formula  space group  case  method  remark  cell spin magnetic moment [μ_B]  largest single-site spin moment (m_max) [μ_B]
orthorhombic MgSiN2  Pna2_1, orthorhombic  Lu atom occupying a Mg lattice site (LuMg), 1/8 substitution  PBEsol  -  0.926  0.147
trigonal CoCs2S2F  P-3m1, trigonal  neutral vacancy on the S sublattice (VS), cell size N_atoms = 24  PBEsol  doubtful: the moment doesn't fit the electron count, so bands are partly filled on this k-mesh  0.999  0.280
spinel VMg2O4  -  Si atom occupying a Mg lattice site (Si_Mg), 1/8 substitution  HISS  -  6  1.590
monoclinic LaB3O6  C2/c, monoclinic  P atom occupying an O lattice site (PO) (site 1 of 3), 1/36 substitution  PBEsol  doubtful: the cell isn't fully relaxed  1  0.279
chalcopyrite CuGaS2  I-42d  Pd substituting for Cu, 1 in 8  mTASK  -  1  0.459
alpha-BiSeO3Cl  -  neutral vacancy on the Se sublattice (VSe), cell size N_atoms = 24  r2SCAN  -  2  0.703
orthorhombic LiH2OCl  Pmma, orthorhombic  P atom occupying an O lattice site (PO), 1/8 substitution  BLYP  -  1  0.387
monoclinic TaVO4  P2/c, monoclinic  neutral Ta self-interstitial (Ta_i), cell size N_atoms = 24  MS-B86bl  doubtful  7.001  2.393
monoclinic Ti2ZrCaO7  C2, monoclinic  N atom occupying an O lattice site (NO) (site 3 of 4), 1/21 substitution  r2SCAN+D3(BJ)-ATM  -  1  0.665
hexagonal La2NaC3O9F  P-6m2, hexagonal  B atom occupying a C lattice site (BC) (site 1 of 2), 1/9 substitution  r2SCAN+D3(BJ)-ATM  -  1  0.202
LiNbO3-type TiZnO3  -  Fe atom occupying a Ti lattice site (FeTi), 1/8 substitution  r2SCAN-L  -  2  1.644
orthorhombic ZnSiN2  -  Sb atom occupying a Zn lattice site (SbZn), 1/8 substitution  r2SCAN+D4  -  1  0.185